DFT results

[RPBE on rescaled r2SCAN geometries] Pt2Si (I4/mmm) (remark: not checked against measurements): bulk ballistic G/A along [010] (T = 300 K) = 0.489 ×10¹⁵ S/m²
[RPBE on rescaled r2SCAN geometries] cubic Al2 Au1 (Fm-3m) (remark: not checked against measurements): bulk ballistic G/A along [1-21] (T = 300 K) = 0.728 ×10¹⁵ S/m²
[RPBE on rescaled r2SCAN geometries] Ta2N (P-3m1) (remark: not checked against measurements): bulk ballistic G/A along [11-2-3] (T = 300 K) = 0.838 ×10¹⁵ S/m²
[DFT-r2SCAN] tetragonal Al3 Hf1 (I4/mmm), D022 structure (remark: not checked against measurements): bulk ballistic G/A along [1-10] (T = 300 K) = 0.465 ×10¹⁵ S/m²